| formula | space group | method | result |
|---|---|---|---|
| MgBeCdSe3 | Cc | HSE06 | ρ<sub>calc</sub> 4.512 g/cm³; mean nearest-neighbour (NN) spacing 2.362 angstrom; a-axis length 6.980 angstrom; b 12.29 angstrom; unit-cell parameter c 6.899 angstrom; β angle of the conventional unit cell 107.9 degrees |
| LaLu<sub>3</sub>Ni<sub>4</sub>Sn<sub>2</sub> | Amm2 | r2SCAN | ρ<sub>calc</sub> 9.691 g/cm³; mean nearest-neighbour (NN) spacing 2.680 angstrom; a-axis length 3.618 angstrom; b 10.49 angstrom; unit-cell parameter c 10.26 angstrom; average bond length from La to its 6 closest atoms 2.864 angstrom |